DFT results

[r²SCAN+rVV10] anatase TiO2 with 1 Nd for Ti and 1 F for O in 16 formula units, lowest arrangement found, stress-free, space group P1, the ideal anatase cell's axes a ≤ b (remark: not checked against measurements; the cell is polar, so this may be a frozen ferroelectric's response; includes local shifts around the defects): ionic polarization from formal charges = 2.6 μC/cm²